SrLaRu in Cmcm / DFT-HSE06 / lowest optical phonon at the zone centre (negative if imaginary): 32.79 cm⁻¹
Ti2MnVPt4 in Cmmm / DFT-r2SCAN / lowest optical phonon at the zone centre (negative if imaginary): 83.61 cm⁻¹
ZrVRu2 in P4/mmm / DFT-r2SCAN / lowest optical phonon at the zone centre (negative if imaginary): 106.2 cm⁻¹
Sn5GeSi4C2 in Cm, +1% biaxial strain in the (001) plane / DFT-PBEsol / lowest optical phonon at the zone centre (negative if imaginary): 55.50 cm⁻¹
WAu4 in R-3m / DFT-PBEsol / lowest optical phonon at the zone centre (negative if imaginary): 31.78 cm⁻¹
K2PbHfTe4 in P2/m / DFT-r2SCAN / lowest optical phonon at the zone centre (negative if imaginary): 37.46 cm⁻¹
Cr2FeAl in Pmmm, -1.2% biaxial strain in the (001) plane / DFT-PBEsol (remark: doubtful) / lowest optical phonon at the zone centre (negative if imaginary): 122.2 cm⁻¹
Cu3TaS3Te in R3m / DFT-PBEsol / lowest optical phonon at the zone centre (negative if imaginary): 80.01 cm⁻¹ / mean electronic relative permittivity: 7.437 / mean lattice thermal conductivity at 300 K: 5.083 W/(m K) / lattice thermal conductivity across the c axis at 300 K: 5.028 W/(m K) / lattice thermal conductivity along the c axis at 300 K: 5.193 W/(m K) / mean lattice thermal conductivity at 300 K with a single isotope of each element: 5.148 W/(m K)
AuP2 in P21/c / PET-MAD-S 1.6 (machine-learned potential) / lowest optical phonon at the zone centre (negative if imaginary): 44.29 cm⁻¹ / mean lattice thermal conductivity at 300 K: 3.340 W/(m K) / mean lattice thermal conductivity at 300 K with a single isotope of each element: 3.340 W/(m K)
CaAuCu4 in F-43m / PET-MAD-S 1.6 (machine-learned potential) / lowest optical phonon at the zone centre (negative if imaginary): 80.68 cm⁻¹
CsAg2RhF6 in R-3, under uniaxial strain of +0.8% in the [11-20] direction / DFT-r2SCAN / lowest optical phonon at the zone centre (negative if imaginary): 40.92 cm⁻¹ / mean electronic relative permittivity: 2.906 / long-wavelength refractive index (mean over directions): 1.705
BiSI in P2_1/m, in the unit cell of BiSBr / rVV10 / lowest optical phonon at the zone centre (negative if imaginary): 45.81 cm⁻¹
NaLuS2 in R-3m, (0001) biaxial strain, ε = +1.5% / DFT-PBEsol / lowest optical phonon at the zone centre (negative if imaginary): 118.2 cm⁻¹ / mean electronic relative permittivity: 5.447 / long-wavelength refractive index (mean over directions): 2.334 / birefringence (extraordinary less ordinary index): -0.343
AgSn3 in P4/mmm / PET-OMat-S (machine-learned potential) / lowest optical phonon at the zone centre (negative if imaginary): 28.07 cm⁻¹
Mg4Te3Se in Amm2 / DFT-r2SCAN / lowest optical phonon at the zone centre (negative if imaginary): 16.83 cm⁻¹ / mean electronic relative permittivity: 4.628 / long-wavelength refractive index (mean over directions): 2.151
MoIr5 in Cmmm, pressurized to 16 GPa / DFT-r2SCAN / lowest optical phonon at the zone centre (negative if imaginary): 117.5 cm⁻¹
Rb2AgRhH6 in P-3m1, (0001) biaxial strain, ε = -3% / DFT-PBEsol / lowest optical phonon at the zone centre (negative if imaginary): 32.70 cm⁻¹ / mean electronic relative permittivity: 3.923 / long-wavelength refractive index (mean over directions): 1.981 / birefringence (extraordinary less ordinary index): 0.483
LaOsSi3 in I4mm, in the unit cell of LaFeSi3 / DFT-HSE06 / lowest optical phonon at the zone centre (negative if imaginary): 140.1 cm⁻¹
Ta5W in P4/mmm / DFT-r2SCAN / lowest optical phonon at the zone centre (negative if imaginary): 53.03 cm⁻¹
Ra2SrS3 in Immm / DFT-HSE06 / lowest optical phonon at the zone centre (negative if imaginary): 58.21 cm⁻¹
MnFe2Pd3 in P4/mmm, in the unit cell of MnFe2Co3 / PET-OMat-S (machine-learned potential) / lowest optical phonon at the zone centre (negative if imaginary): 142.7 cm⁻¹
Cd2I3Cl3 in C2, +3% biaxial strain in the (001) plane / DFT-PBEsol / lowest optical phonon at the zone centre (negative if imaginary): 20.66 cm⁻¹ / mean electronic relative permittivity: 3.212 / long-wavelength refractive index (mean over directions): 1.792
Sc4CS3 in Cmmm / DFT-HSE06 / lowest optical phonon at the zone centre (negative if imaginary): 165.9 cm⁻¹
Y3B2 in R-3m / HSE06+D3(BJ) / lowest optical phonon at the zone centre (negative if imaginary): 57.80 cm⁻¹
BaMgAl3 in I-4m2, -1% uniaxial strain along [100] / DFT-r2SCAN / lowest optical phonon at the zone centre (negative if imaginary): 111.7 cm⁻¹
Hf2AlC in R-3m / DFT-r2SCAN / lowest optical phonon at the zone centre (negative if imaginary): 132.7 cm⁻¹
RbLiSnCl6 in P312, (0001) biaxial strain, ε = -0.8% / PET-OMat-S+D3(BJ) (machine-learned potential) / lowest optical phonon at the zone centre (negative if imaginary): 51.21 cm⁻¹
CaLaPtCu in P3m1 / DFT-PBEsol / lowest optical phonon at the zone centre (negative if imaginary): 78.97 cm⁻¹ / resistivity from phonons at 300 K (in the basal plane): 51.91 μΩ cm / resistivity from phonons at 300 K (along c): 23.11 μΩ cm / electron-phonon coupling constant λ: 0.312 / electrons' mean free path at 300 K: 5.942 nm
InAl2AsSb2 in P3m1, on the lattice of InGa2AsSb2 / DFT-PBEsol / lowest optical phonon at the zone centre (negative if imaginary): 35.16 cm⁻¹
Na2TlNbO4 in I-42m, (001) biaxial strain, ε = -2% / DFT-r2SCAN / lowest optical phonon at the zone centre (negative if imaginary): 30.18 cm⁻¹ / mean electronic relative permittivity: 3.623 / long-wavelength refractive index (mean over directions): 1.903 / birefringence (extraordinary less ordinary index): -0.063
Ta2Pd in P4/nmm / DFT-PBEsol / lowest optical phonon at the zone centre (negative if imaginary): 81.74 cm⁻¹ / resistivity from phonons at 300 K (in the basal plane): 18.23 μΩ cm / resistivity from phonons at 300 K (along c): 34.25 μΩ cm / electron-phonon coupling constant λ: 0.535 / electrons' mean free path at 300 K: 5.065 nm
KLi2P in R-3m / PET-OMAD-S+D3(BJ) (machine-learned potential) / lowest optical phonon at the zone centre (negative if imaginary): 94.93 cm⁻¹